Computed values

Compound; Space group; System; expt.; Method; Remark; Calculated band gap [eV]
ordered AgCuAl₀.₅In₀.₅GaSe₂Te₂; C2, no. 5; -; -; HSE06; -; 1.2
YScCS; R3m, no. 160; (11-20) surface plane, film thickness 8.9 Å; -; r2SCAN; -; 0.3
W₂B₂C; Imm2, no. 44; -; -; r2SCAN; -; 0.0
TaOsSb; -; slab model of the (110) surface, roughly 13 angstroms thick, using the ordered phase's crystallographic axes, outermost antimony atoms replaced by phosphorus; -; HISS+SOC; -; 0.0
MnCo₃Fe₆Ni₆; I4mm, no. 107; -; -; HSE06; -; 0.0
V₂WSi₂; -; slab model of the (100) surface, roughly 10 angstroms thick, using the ordered phase's crystallographic axes, outermost vanadium atoms replaced by tantalum; -; rev-vdW-DF2; -; 0.0
YZr2Zn; P4mm; (110) surface, 7.0 Å film; -; HSE06; -; 0.0
TaMoO₄; Cmmm, no. 65; (1 0 0) surface plane, film thickness 13.9 Å; -; BEEF-vdW; -; 0.0
Rb₄IrO₄; I4/m, no. 87; (1 0 0) surface plane, film thickness 4.1 Å; -; HISS; not the ground state; 1.7
Ga3Bi; P63/mmc; (0001) surface, 11.5 Å film; -; PBEsol; -; 0.0
beta-SnTe; -; -; band gap 0.3 eV (rock-salt, 0 K, direct); vdW-DF2; doubtful: so small a gap may close between the k-points; 0.1
LaFe₂AsN; Cmcm, no. 63; -; -; PBEsol; -; 0.0